Simulation summary

compound & space group & case & functional & remark & result \\
\hline
MgO & Fm-3m & B on Mg's site next to Ti on Mg's site, charge -1, spin 1, about Cs symmetry, nucleus: O with 5 Mg at 1.96 to 2.06 Å, 4.79 Å from the atom with the most spin & r2SCAN on HSE06 geometries & in a test radical the isotropic part was over 25% off the all-electron value & ¹⁷O A_iso -28.1 MHz; anisotropic ¹⁷O hyperfine coupling constant b (A∥ = a + 2b) -3.70 MHz \\
monoclinic HfO2 & No. 14 & defect pair of a Lu-for-Hf substitution and a Zr-for-Hf substitution, charge +1, spin 1, about C1 symmetry, nucleus: O with 2 Hf at 2.12 to 2.13 Å, 1 Zr at 2.17 Å and 1 O at 2.34 Å, 5.04 Å from the atom with the most spin & r2SCAN on HSE06 geometries & in a test radical the isotropic part was over 25% off the all-electron value & ¹⁷O A_iso -34.8 MHz; anisotropic ¹⁷O hyperfine coupling constant b (A∥ = a + 2b) -32.8 MHz \\
sapphire (Al2O3) & - & defect pair of a Ca-for-Al substitution and a Mg-for-Al substitution, charge -1, spin 1/2, about C1 symmetry, nucleus: O with 2 Al at 1.85 to 1.92 Å, 1 Mg at 1.99 Å and 1 Ca at 2.12 Å, with the most spin & PBEsol on HSE06 geometries & - & ¹⁷O A_iso -47.2 MHz; anisotropic ¹⁷O hyperfine coupling constant b (A∥ = a + 2b) -67.2 MHz; oxygen-17 quadrupole coupling constant (QCC) -6.41 MHz; net spin within the atom's Voronoi cell 0.420 electrons \\
alpha-quartz SiO2 & P3221 & Ge on Si's site next to S on O's site, charge +1, spin 1/2, about C1 symmetry, nucleus: O with 2 Si at 1.58 to 1.63 Å, 3.0 Å from the atom with the most spin & DD-PBE0 on HSE06 geometries & - & ¹⁷O A_iso -3.43 MHz; anisotropic ¹⁷O hyperfine coupling constant b (A∥ = a + 2b) -4.70 MHz; oxygen-17 quadrupole coupling constant (QCC) -5.51 MHz; net spin within the atom's Voronoi cell 0.025 electrons \\
baddeleyite (ZrO2) & - & Pt-for-Zr substitution, charge +2, spin 1, about C1 symmetry, nucleus: O with 1 Pt at 1.98 Å and 3 Zr at 2.24 to 2.45 Å, 2.94 Å from the atom with the most spin & hybrid DFT (HSE06) & a lower, rearranged state exists & ¹⁷O A_iso -5.03 MHz; anisotropic ¹⁷O hyperfine coupling constant b (A∥ = a + 2b) -11.2 MHz; oxygen-17 quadrupole coupling constant (QCC) -6.51 MHz; EFG asymmetry parameter η 0.34; net spin within the atom's Voronoi cell 0.133 electrons; s-projected spin magnetization within the atom's PAW sphere 0.002 electrons \\
monoclinic Ga2O3 & - & Rh-for-Ga substitution, charge +1, spin 1/2, on the Ga site with 6 O at a mean 2.00 Å, about Cs symmetry, nucleus: O with 3 Ga at 1.90 to 2.13 Å and 1 Rh at 1.98 Å, 1.98 Å from the atom with the most spin & PBEsol on HSE06 geometries & - & ¹⁷O A_iso -1.28 MHz; anisotropic ¹⁷O hyperfine coupling constant b (A∥ = a + 2b) -4.68 MHz; net spin within the atom's Voronoi cell 0.025 electrons \\
hafnon (HfSiO4) & - & defect pair of a F-for-O substitution and a P-for-Si substitution, charge +1, spin 1/2, about Cs symmetry, nucleus: O with 1 P at 1.54 Å and 2 Hf at 2.26 Å, 1.54 Å from the atom with the most spin & DD-PBE0 on HSE06 geometries & this charge is never the stable one & ¹⁷O A_iso -56.8 MHz; anisotropic ¹⁷O hyperfine coupling constant b (A∥ = a + 2b) -15.4 MHz; oxygen-17 quadrupole coupling constant (QCC) -5.32 MHz; net spin within the atom's Voronoi cell 0.084 electrons \\
Hf1 O4 Zr1 & No. 7 & defect pair of an Al-for-Hf substitution and a Sc-for-Hf substitution, polar orthorhombic phase, Hf and Zr in alternate (001) planes, charge -1, spin 1/2, about C1 symmetry, nucleus: O with 1 Al at 1.99 Å, 1 Hf at 2.05 Å and 1 Zr at 2.19 Å, 2.33 Å from the atom with the most spin & r2SCAN on HSE06 geometries & this charge is never the stable one; in a test radical the isotropic part was over 25% off the all-electron value & ¹⁷O A_iso -51.7 MHz; anisotropic ¹⁷O hyperfine coupling constant b (A∥ = a + 2b) -35.0 MHz \\
hexagonal GeO2 & - & defect pair of a Ge vacancy and an O vacancy, charge +1, spin 1/2, about C1 symmetry, nucleus: O with 1 O at 1.45 Å and 1 Ge at 1.81 Å, part of the defect, 2.82 Å from the atom with the most spin & PBEsol on HSE06 geometries & - & ¹⁷O A_iso -15.8 MHz; anisotropic ¹⁷O hyperfine coupling constant b (A∥ = a + 2b) -16.6 MHz; oxygen-17 quadrupole coupling constant (QCC) -16.4 MHz; net spin within the atom's Voronoi cell 0.098 electrons \\